We ran HSE06 on N on Si's site near the interface of pseudomorphic Si0.75Ge0.25 on Si(001) (in the Si0.75Ge0.25, 0.3 Å away from interface 1, site bonded to 1 germanium and 3 silicon atoms) (remark: one site in one model) and found that its total spin magnetisation in charge state -1 is 0.00 Bohr magnetons, its d(N–Si), shortest bond of the N atom, q = -1 is 1.811 Å and its IAO partial charge on N (charge state -1) is -0.99 e.
We ran HSE06 on Ga_Si point defect close to the interface of amorphous SiO2 on amorphous InGaZnO4 (4-coordinated site (all O) in amorphous SiO2, 1.8 Å away from interface 2) (remark: one site in one model) and found that its total spin magnetisation in charge state 0 is 1 Bohr magnetons, its d(Ga–O), shortest bond of the Ga atom, q = 0 is 1.750 Å, its IAO partial charge on Ga (charge state 0) is 1.21 e and its Hirshfeld spin population of the most spin-polarized atom, O, charge state 0 is 0.69 Bohr magnetons.
We ran HSE06 on O_i near the a-HfO2/a-InGaZnO4 interface (0.7 Å from interface 1 on the a-InGaZnO4 side, q = +1: 1 In + 1 O neighbours, q = -2: 1 Ga + 1 In + 1 Zn neighbours) (remark: one site in one model) and found that its total spin magnetisation in charge state +1 is 1 Bohr magnetons, its nearest-neighbor distance of the O atom, to O, charge state +1 is 1.307 Å, its IAO partial charge on O (charge state +1) is -0.23 e and its Hirshfeld spin population of the most spin-polarized atom, O, charge state +1 is 0.49 Bohr magnetons.
When an As vacancy with added H near the Al2O3/In-terminated InAs(001) interface (interface 1 (cation-terminated upper (001) face of InAs under Al2O3), 2.0 Å into InAs) is calculated with HSE06 (remark: one site in one model; its depth differs with its charge), the total spin magnetisation in charge state +2 is 0.00 Bohr magnetons, the d(H–In), shortest bond of the H atom, q = +2 is 2.027 Å and the IAO partial charge on H (charge state +2) is -0.18 e.
We ran HSE06 on a C vacancy with added 2 H near the interface of nitrided SiO2 on the polar faces of 4H-SiC (3.8 Å into the 4H-SiC from interface 1, the Si face, (0001), of 4H-SiC against nitrided SiO2) (remark: one site in one model) and found that its total spin magnetisation in charge state +2 is 0.00 Bohr magnetons.
We ran HSE06 on an Al2Ga-coordinated Se replacing an N dangling-bond atom near the SiO2/Al0.25Ga0.75N interface on the polar faces of Al0.25Ga0.75N (interface 2 (SiO2 on N-polar Al0.25Ga0.75N(000-1)), 1.0 Å into the Al0.25Ga0.75N) (remark: one site in one model) and found that its total spin magnetisation in charge state +1 is 1 Bohr magnetons, its d(Se–Al), shortest bond of the Se atom, q = +1 is 2.368 Å, its IAO partial charge on Se (charge state +1) is 0.11 e and its Hirshfeld spin population of the most spin-polarized atom, Se, charge state +1 is 0.41 Bohr magnetons.
When In_i near the a-Al2O3/a-InGa3Zn2O8 interface (1.7 Å past interface 1 into the amorphous InGa3Zn2O8, for q = +3 bound to 5 O, for q = +1 bound to 3 O + 1 Zn) is calculated with HSE06 (remark: one site in one model), the total spin magnetisation in charge state +2 is 1 Bohr magnetons, the d(In–O), shortest bond of the In atom, q = +2 is 2.071 Å, the IAO partial charge on In (charge state +2) is 0.83 e and the Hirshfeld spin population of the most spin-polarized atom, In, charge state +2 is 0.41 Bohr magnetons.
We ran HSE06 on As on Ga's site with added H near the interface of Al2O3 on As-terminated In0.5Ga0.5As(001) (5.5 Å into the In0.5Ga0.5As from interface 1, the upper As-terminated (001) face of In0.5Ga0.5As against Al2O3) (remark: one site in one model; the passivant doesn't stay bonded at the defect) and found that its total spin magnetisation in charge state +1 is 0.00 Bohr magnetons.